optB86b-vdW predicts that a MoS2-on-WS2-on-MoS2 trilayer whose bottom, middle and top layers occupy AbA, BcB and CaC sites (sites lettered from the bottom, anions in capitals, strained to a common lattice) (remark: not checked against measurements; this method probably binds layers somewhat too strongly) has an interlayer binding energy (per interface) of 25.02 meV/Å².
optB86b-vdW gives single-layer HfS2 stacked on polar single-layer CuInP2S6 (√3×√3 on 1×1 cells, rotated by 30°, the polar layer strained to fit, the polar layer's dipole away from HfS2, which lies on its side without the Cu) (remark: not checked against measurements; this method probably binds layers somewhat too strongly) an interlayer binding energy of 20.37 meV/Å².
rev-vdW-DF2 predicts that a bilayer of H-WSeTe (Te-W-Se from the bottom) on H-WSeTe (Se-W-Te from the bottom) sliding from AbA BcB to AbA CaC stacking (sites lettered from the bottom, anions in capitals) (remark: not checked against measurements; sensitive to the choice of valence shells) has an interlayer binding energy of 22.30 meV/Å², a sliding barrier of 17.16 meV per unit cell, a sliding barrier per area of 1.700 meV/Å² and a peak interlayer shear stress of 436 MPa.
r2SCAN+rVV10 gives a bilayer of GaSe-type GaInSe2 (Se-Ga-In-Se from the bottom) on SnSe2 sliding from AbC AccA to AbC BaaB stacking (sites lettered from the bottom, anions in capitals, strained to a common lattice) (remark: not checked against measurements) an interlayer binding energy (in AbC AccA stacking) of 15.31 meV/Å², a sliding barrier (out of AbC AccA stacking) of 18.51 meV per unit cell, a sliding barrier per area (out of AbC AccA stacking) of 1.447 meV/Å² and a sliding barrier (out of AbC BaaB stacking) of 13.83 meV per unit cell.
r2SCAN+rVV10 gives single-layer SnS2 stacked on polar single-layer CuGaP2Se6 (√3×√3 on 1×1 cells, rotated by 30°, the polar layer strained to fit, the polar layer's dipole towards SnS2, which lies on its side with the Cu) (remark: not checked against measurements) an interlayer binding energy of 17.01 meV/Å², an interlayer spacing between the facing atomic planes of 3.180 Å, an electrostatic potential step (vacuum above minus below) of 0.186 V and an electron transfer from the polar layer to SnS2 of 5.85 ×10¹² cm⁻².
rev-vdW-DF2 gives a bilayer of WSiGeN4 (N-Ge-N-W-N-Si-N from the bottom) on MoSi2N4 sliding from AbBcBbA BcCaCcB to AbBcBbA CaAbAaC stacking (sites lettered from the bottom, anions in capitals, strained to a common lattice) (remark: not checked against measurements; this method probably binds layers somewhat too strongly) an interlayer binding energy (in AbBcBbA BcCaCcB stacking) of 22.35 meV/Å², a sliding barrier (out of AbBcBbA BcCaCcB stacking) of 14.21 meV per unit cell, a sliding barrier per area (out of AbBcBbA BcCaCcB stacking) of 1.910 meV/Å² and a sliding barrier (out of AbBcBbA CaAbAaC stacking) of 9.55 meV per unit cell.
rev-vdW-DF2 gives a 4-layer stack of WSi2N4 in AbBcBbA CaAbAaC AbBcBbA BcCaCcB stacking (sites lettered from the bottom, anions in capitals) (remark: not checked against measurements; this method probably binds layers somewhat too strongly) an interlayer binding energy (per interface) of 23.63 meV/Å².
rev-vdW-DF2 gives the AbC AbC → AbC BcA sliding path of parallel bilayer MgBr2 (sites lettered from the bottom, anions in capitals) (remark: not checked against measurements; sensitive to the choice of valence shells) an interlayer binding energy (in AbC AbC stacking) of 12.58 meV/Å², a sliding barrier (out of AbC AbC stacking) of 11.97 meV per unit cell, a sliding barrier per area (out of AbC AbC stacking) of 0.941 meV/Å², a sliding barrier (out of AbC BcA stacking) of 9.52 meV per unit cell and a peak interlayer shear stress (out of AbC AbC stacking) of 209 MPa.
optB86b-vdW predicts that a van der Waals stack of 5 WSe2 monolayers arranged as AbA CaC AbA CaC AbA (sites lettered from the bottom, anions in capitals) (remark: not checked against measurements; sensitive to the choice of valence shells) has an interlayer binding energy (per interface) of 24.82 meV/Å².
optB86b-vdW gives a stack of MoSe2, MoSe2 and WSe2 (bottom to top) in AbA BaB CbC stacking (sites lettered from the bottom, anions in capitals, strained to a common lattice) (remark: not checked against measurements; sensitive to the choice of valence shells) an interlayer binding energy (per interface) of 25.14 meV/Å².
LDA predicts that an antiparallel CdI2-type PbCl2 bilayer sliding from AbC AcB to AbC BaC stacking (sites lettered from the bottom, anions in capitals) (remark: not checked against measurements; the LDA lacks long-range dispersion) has an interlayer binding energy of 7.96 meV/Å².
optB86b-vdW gives a 5-layer MoS2 stack with AbA BcB CbC BcB AbA stacking (sites lettered from the bottom, anions in capitals) (remark: not checked against measurements; this method probably binds layers somewhat too strongly) an interlayer binding energy (per interface) of 25.29 meV/Å².